First-principles data

crystal, symmetry, system, theory, defect formation enthalpy ΔH_f [eV]
SnPb4Se5, "C2/m, no. 12", "V_Pb^{×} defect (site 2 of 2), 30-atom supercell, referenced to the pure elements", PBEsol, 1.84